Simulation summary

Formula, Symmetry, Case, Functional, Remark, Result
6-atom Ag nanocluster on β-Si3N4(10-10) whose surface holds 4.5 NH2 and 4.5 NH per nm², -, not reacted with the substrate, r²SCAN+rVV10, this method missed its lab check; may include a change of the surface itself, energy of the non-flat (heaped or upright) geometry referenced to the flat-lying geometry -0.05 eV
OH-terminated α-cristobalite SiO2(101) with 4.9 OH nm⁻² as single silanols, -, "reaction O-H* + Si2Cl6 + NH3 → O-Si(SiCl3)Cl2* + NH3·HCl (first ligand exchange; SiCl3 = trichlorosilyl), 1.63 nm² supercell", r²SCAN+rVV10, not checked against measurements, "coadsorption energy of both molecules in the pre-reaction state, negative when bound -1.42 eV"
Si2V, P6_222, N bound to the V vacancy, r²SCAN+rVV10 on rescaled r²SCAN geometries, not checked against measurements, log10 of the vacancy-to-host-atom ratio at which half of the nitrogen is trapped at 100 °C -11.7; log10 of the vacancy-to-host-atom ratio at which half of the nitrogen is trapped at 400 °C -7.0; log10 of the vacancy-to-host-atom ratio at which half of the nitrogen is trapped at 800 °C -4.8
InP, -, "complex of a S-on-P substitution and an In vacancy, charge 0, spin 1, about Cs symmetry, nucleus: P with 3 In at 2.55 to 2.56 Å, with the most spin, mean of 2 alike", PBEsol on HSE06 geometries, the ground state is unsure, spin density integrated over the atom's Voronoi cell 0.596 electrons
InN (space group P6_3mc) doped with 8.9×10²⁰ cm⁻³ of Ge replacing 2.78% of the In atoms, -, "periodically doped with neutral impurities, r2SCAN cell parameters from before doping, excluding SOC", TASK on r²SCAN geometries, not checked against measurements, electron Fermi energy referenced to the conduction band edge 1.541 eV
amorphous oxide with a metal composition of In:Ga:Zn = 1:3:6, -, "Zn atom (bonded to 4 O; 2.74 Å from the defect) at interstitial H (charge -1; as H on metal; nearest metals Zn at 1.6 Å, Zn at 1.9 Å, Zn at 2.7 Å, Ga at 2.9 Å and Zn at 3.3 Å)", LAK on r²SCAN geometries, such values missed their lab check; a learned potential made the glass; usually not the lowest form at this charge; includes a lasting rearrangement of the glass, ⁶⁷Zn quadrupolar coupling constant C_Q 19.2 MHz
GaInO4Zn, P2/m, "Ir-on-Ga substitution, Ga and Zn ordered in rows, charge 0, spin 1, about Cs symmetry, nucleus: Ga with 5 O at 1.86 to 2.21 Å, 3.39 Å from the atom with the most spin, mean of 2 alike", DD-PBE0 on HSE06 geometries, -, ⁶⁹Ga quadrupolar coupling constant CQ 13.6 MHz; spin density integrated over the atom's Voronoi cell 0.011 electrons
first transition state in the aqueous cleavage of the Hf-N bond of HfF3-NH2 (a cluster model of the oxidised surface of a nitride of Hf) by H2O2 (keeping its O-O bond), -, "3 further explicit waters, etchant at 1 mol/L, a path on which the metal first binds the new group; at this point: Hf-O forms", B3LYP-D4/C-PCM, -, length of the Hf–N bond to the leaving group 2.375 angstrom; absolute value of the imaginary frequency 84 cm-1; forming Hf–O bond distance 2.965 angstrom; attack angle relative to the bond to the leaving group 62 degrees
β-Ga2O3, -, "Mo-on-Ga substitution, charge 0, spin 3/2, on the Ga site with 6 O at a mean 2.00 Å, about Cs symmetry, nucleus: Mo with 6 O at 2.06 to 2.13 Å, part of the defect and with the most spin", r²SCAN on HSE06 geometries, "transition-metal guests' couplings missed their lab check; the orbital term is left out, and may be large", isotropic ⁹⁵Mo hyperfine coupling a 85.0 MHz; anisotropic ⁹⁵Mo hyperfine constant b (A∥ = a + 2b) 0.93 MHz
"hydroxylated monoclinic (-111) HfO2 with surface densities of 2.3 × 10¹⁴ cm⁻² terminal OH, 2.3 × 10¹⁴ cm⁻² bridging OH and 2.3 × 10¹⁴ cm⁻² H2O", -, "C atom (in C2H5Zn; bonded to 3 H and C) of the adsorbed product of the step O-H* + ZnEt2 → O-ZnEt* + C2H6, adsorption density 0.76 nm⁻²", r²SCAN ΔSCF on r²SCAN+rVV10 geometries, "its lab check passed, but had no case like this; the product may have lower forms", "C 1s binding energy (referenced to the vacuum level of the adsorbate-free surface, calibrated to one measured line) 289.45 eV"
shorted metal-insulator-metal capacitor with VN(001) electrodes and a wurtzite Al0.67Sc0.33N(0001) dielectric, -, "t = 8 cation layers, cation-ordered alloy (minority species in zigzag chains), VN (B1) strained to lattice-match the film, abrupt monodomain model, P directed away from this interface", r²SCAN+rVV10, not checked against measurements, "number of contacts from film Sc to electrode V, normalized by interface area 12.1 per nm²; minimum d(Sc–V) across the interface (film Sc, electrode V) 2.90 angstrom; average length of interfacial contacts between Sc atoms of the film and V atoms of the electrode 3.16 angstrom; number of contacts from film Al to electrode V, normalized by interface area 14.5 per nm²; minimum d(Al–V) across the interface (film Al, electrode V) 3.00 angstrom; average length of interfacial contacts between Al atoms of the film and V atoms of the electrode 3.13 angstrom"
amorphous Ga-Zn-O with Ga:Zn = 1:5, -, "Zn atom (bonded to 3 O and 1 H; to 4 O without the defect; 1.67 Å from the defect) at an O vacancy holding one H (charge +1; as H on metal; the missing O was bonded to 4 Zn; nearest metals Zn at 1.9 Å, Zn at 2.0 Å, Zn at 2.0 Å, Zn at 2.4 Å and Zn at 3.1 Å)", r²SCAN, "not checked against measurements; a learned potential made the glass; without the cell's charged background, about 0.2 eV higher per unit of positive charge; with the core hole its sign may differ", "initial-state ΔBE(Zn 1s) vs. the Zn mean in the defect-free film 0.41 eV; Zn 1s binding energy shift in the initial-state approximation, relative to the same atom without the defect 0.61 eV"
free-standing (111) slab of monoclinic (P21/c) ZrO2 with 6 cation layers, -, "bare surfaces, 1 Ti at Zr sites per 49 Å² cell, dopants in the central layers, away from both surfaces", r²SCAN+rVV10, not checked against measurements, effective coordination number averaged over Ti sites 5.7; mean Ti–ligand bond length 2.006 angstrom; average Bader effective charge of Ti 2.34 e; mean change in the vectors of bonds distant from the dopant sites 0.01 angstrom
(100)-oriented anatase TiO2/GeO2 superlattice, -, "2 and 2 cation planes in turn, stress-free, space group Pmna, the ideal anatase cell's axes", r²SCAN+rVV10, not checked against measurements, cell length a 3.727 angstrom; lattice constant b 3.764 angstrom; unit-cell dimension c 9.270 angstrom; formula unit volume Vfu 32.51 Å³
cubic diamond (C), -, "complex of the vacancy and interstitial H, spin magnetic moments of 2 and 1 μB in charge states -1 and -2, respectively", r²SCAN, this method missed its lab check, (1-/2-) defect level above the top of the valence band 3.88 eV; (1-/2-) defect level below the bottom of the conduction band 0.48 eV
amorphous oxide with a metal composition of In:Ga:Zn = 2:3:1, -, "O atom (bonded to 1 In, 1 Ga and 1 Zn at 1.89 to 2.07 Å), defect-free, melt-quenched sample 5", r²SCAN, such values missed their lab check; a learned potential made the glass, ¹⁷O quadrupolar coupling constant C_Q 4.84 MHz; asymmetry parameter η of the electric field gradient tensor 0.16
monoclinic O2Zr, -, "complex of a La-on-Zr substitution and an O vacancy, ground-state structure at each charge state q", HSE06, not checked against measurements, "ΔE_form at ε_vol = -1.5% (hydrostatic), q = +1, EF at VBM 144 meV; ΔE_form at ε_vol = +1.5% (hydrostatic), q = +1, EF at VBM -172 meV; E_form(ε_biax = -2%) − E_form(ε_biax = 0), (001) plane, q = +1, EF = EV 128 meV; E_form(ε_biax = +2%) − E_form(ε_biax = 0), (001) plane, q = +1, EF = EV -254 meV; ΔEf (q = +1, EF = E_VBM) at -1% strain under uniaxial stress along [100] 0 meV; ΔEf (q = +1, EF = E_VBM) at +1% strain under uniaxial stress along [100] -13 meV"
rutile MgF2, P42/mnm, Ba on Mg's site, HSE06, -, zero-phonon line for electron capture in charge state +1 9.15 eV; relaxation energy for electron capture in charge state +1 2.69 eV; average phonon energy ⟨ħω⟩ for electron trapping at a defect of charge +1 65 meV; lower limit of the Huang-Rhys parameter for electron capture at q = +1 41.4; classical ΔEb for nonradiative electron capture at charge +1 3.87 eV; PL band maximum ħω_max for radiative capture of a CBM electron in charge state +1 6.46 eV
amorphous Ga-Zn-O with Ga:Zn = 5:1, -, "Ga atom (bonded to 4 O; 1.96 Å from the defect) at an O vacancy (charge +2; the missing O was bonded to 2 Ga and 1 Zn; nearest metals Ga at 2.0 Å, Ga at 2.1 Å, Zn at 2.5 Å, Ga at 3.6 Å and Zn at 3.7 Å)", r²SCAN, "not checked against measurements; a learned potential made the glass; without the cell's charged background, about 0.2 eV higher per unit of positive charge; with the core hole its sign may differ", "initial-state ΔBE(Ga 1s) vs. the Ga mean in the defect-free film 0.84 eV; Ga 1s binding energy shift in the initial-state approximation, relative to the same atom without the defect 0.58 eV"
Ru, Fm-3m, "in tension along [211], other stresses relaxed", r²SCAN, -, "ε_trans (⊥ load, ⊥ [01-1]) at ε_axial = +1% -0.2 %; ε_trans (⊥ load, ⊥ [01-1]) at ε_axial = +2.5% -0.4 %; ε_trans (⊥ load, ⊥ [01-1]) at ε_axial = +5% -0.8 %"
O3W, P2_1/c, interstitial Fe, r²SCAN, a lower state may be missing, μ_Fe in the PAW sphere at defect charge state q = +3 4.09 μ_B; μ_Fe in the PAW sphere at defect charge state q = +2 3.73 μ_B
hexagonal La2O3, -, In-on-La substitution, DD-RSH-CAM, a further charge may be stable, lower end of the stable charge-state range -2 e
Al3Nb, I4/mmm, "vacancy-mediated Si diffusion, Al-site substitutional–vacancy pair, vacancy also on the Al site", optB86b-vdW on r²SCAN geometries, not checked against measurements, binding energy of the solute–vacancy pair (positive values mean binding) 0.30 eV
amorphous oxide with a metal composition of In:Ga:Zn = 1:1:2, -, "O atom (of a hydroxyl; neighbours Zn at 2.01 Å (which has 4 O), Zn at 2.02 Å (4 O), Zn at 2.03 Å (3 O); H at 0.987 Å; 0.99 Å from the defect) at interstitial H (charge -1; as a hydroxyl; nearest metals Zn at 2.4 Å, Zn at 2.4 Å, Zn at 2.5 Å, Zn at 2.8 Å and In at 2.9 Å)", r²SCAN, "not checked against measurements; a learned potential made the glass; it may ionize in a larger cell; metals trap two of the electrons, and in HSE06 such forms are almost never as stable as charge +1; includes a lasting rearrangement of the glass; without the cell's charged background, about 0.2 eV higher per unit of positive charge; with the core hole its sign may differ", "initial-state ΔBE(O 1s) vs. the O mean in the defect-free film 1.18 eV; O 1s binding energy shift in the initial-state approximation, relative to the same atom without the defect 1.46 eV"